Simulation summary

Calculations on an ordered alloy with B on 1 of 8 Al sites in AlN in P63mc (wurtzite structure, neutral Al7BN8 cell of symmetry P3m1, in tension along [0001], other stresses relaxed) with r2SCAN meta-GGA (remark: past the peak, where the crystal may have given way) yield a distance between the B-N neighbours that the load stretches most (at 9.1% tensile strain) of 2.276 Å.